Within binary-encounter-Bethe (BEB) theory on Hartree-Fock orbitals with an ωB97M-V threshold, gaseous MoH(CO)4 (name: tetracarbonylhydridomolybdenum) (remark: not checked against measurements; its ionization threshold is unsure; Hartree-Fock's electronic state may differ from DFT's) is found to have a total ionisation cross section σ$_{ion}$ for 8 eV electrons of 0.0200 Å², a total ionisation cross section σ$_{ion}$ for 10 eV electrons of 0.480 Å², a total ionisation cross section σ$_{ion}$ for 12 eV electrons of 1.24 Å², a total ionisation cross section σ$_{ion}$ for 15 eV electrons of 2.47 Å², a total ionisation cross section σ$_{ion}$ for 20 eV electrons of 4.83 Å² and a total ionisation cross section σ$_{ion}$ for 30 eV electrons of 9.66 Å². Within rev-vdW-DF2, an ordered monolayer of the thiol C4H10S (R-SH → RS* + ½ H2, R = butyl) on bare (0001)-oriented cobalt surface (4.76 × 10¹⁴ molecules/cm², 1 per cell) (remark: this kind of calculation missed its lab check) is found to have a molecular layer thickness, taken as the vertical distance from the uncoated surface's top atom to the layer's top atom, H not counted of 5.9 Å. Within r2SCAN-D4/SMD//B3LYP-D4, the aqueous cleavage of the Si-C bond of Si(OH)3-CH=CH2 (a cluster model of a low-k film, as made or after a plasma) by acid hydrolysis with H3O⁺ (3 further explicit waters, etchant at 1 mol/L, direct path with no adduct) (remark: this method missed its lab check; the change with temperature is unreliable; probably too high, as the hydronium must stay beside the bond) is found to have a log10(k$_{Eyring}$/s⁻¹) per bond at 80 °C with 1 mol/L etchant of -6.0 and a log10(k$_{Eyring}$/s⁻¹) per bond at 160 °C with 1 mol/L etchant of -4.4. The reaction H2O(g) → OH* + H* (dissociative adsorption; OH goes to the Si atom and H to the Ge atom) at the two atoms of one dimer (bare Si and bare Ge) on otherwise H-covered Si(001)-2×1 (2.36 nm² cell) was studied in r2SCAN+rVV10, where its zero-point energy correction to the activation energy from the adsorbed state equals -0.16 eV, its ZPE contribution to the saddle-point energy relative to the separated reactants equals -0.05 eV, its ΔZPE_ads before reaction equals 0.11 eV and its ΔZPE of reaction (separated reactants → product) equals 0.01 eV. Within r2SCAN ΔSCF on r2SCAN+rVV10 geometries, an S atom (in C2H5S; bonded to C, and to 3 Rh of the surface) of reacted EtSH (split into C2H5S (on Rh) and H (on Rh)) on bare Rh(111) (coverage 1.01 per nm²) (remark: not checked against measurements; other products may be lower) is found to have a core-level S 2p3/2 binding-energy shift (relative to S bonded to H and C in gaseous EtSH, after adding the adsorbate-free surface's work function) of -1.17 eV, an initial-state part of the S 2p3/2 shift (relative to S bonded to H and C in gaseous EtSH, after adding the adsorbate-free surface's work function) of 2.79 eV and a final-state (screening) part of the S 2p3/2 shift (relative to S bonded to H and C in gaseous EtSH, after adding the adsorbate-free surface's work function) of -3.96 eV. Within HSE06-D3(BJ)//r2SCAN+rVV10, the reaction O-H* + Ru(acac)3 → O-Ru(acac)2* + Hacac (Ru(acac)3 = tris(acetylacetonato)ruthenium) at a full inhibitor layer of acetic acid (bound by AcOH + OH* → C2H3O2* + H2O; 3.4 per nm²), less one molecule per cell, on amorphous SiO2 with 4.1 OH per nm² (1.45 nm² cell) (remark: not checked against measurements; one patch of a glass that a learned potential made; the slab has a lower form) is found to have a ΔE$_r$ for forming the adsorbed products from the non-interacting reactants of -0.37 eV and a reaction energy between isolated reactants and isolated products of 0.04 eV. SiMe2(NMe2)2 adsorbed on bare W(110) (undissociated, 0.88 molecules/nm²) was studied in rev-vdW-DF2 (remark: at best metastable, as a reacted form is lower in r2SCAN+rVV10), where its closest bonding distance of adsorbate N to surface W equals 2.39 Å. N$_2$H$_4$ adsorbed on TiN(111) whose next N layer is made up entirely of O, with one H per three O, attached to O (coverage 1.08 per nm², reacted: N2H5 (with H from the surface, unbound)) was studied in vdW-DF2 (remark: not checked against measurements; an idealized termination; other products may be lower), where its reactive adsorption energy relative to the gas-phase molecule (negative = exothermic) equals -0.72 eV.